WC gives orthorhombic W$_3$GeSi$_5$ (Imm2, no. 44) ((001) biaxial strain, ε = +0.8%) (remark: doubtful) a DOS within ~0.2 eV of E$_F$ of 0.103 states/eV per atom.
WC predicts that an isolated sheet of TiReS$_2$Se$_2$ has a DOS within ~0.2 eV of E$_F$ of 0.333 states/eV per atom.
AM05 predicts that hexagonal intermetallic ScZn$_3$ (P6$_3$/mmc, no. 194) has a DOS within ~0.2 eV of E$_F$ of 0.492 states/eV per atom.
DFT-PBEsol predicts that orthorhombic HfTi$_4$CN$_4$ (Imm2, no. 44) has a DOS within ~0.2 eV of E$_F$ of 0.358 states/eV per atom.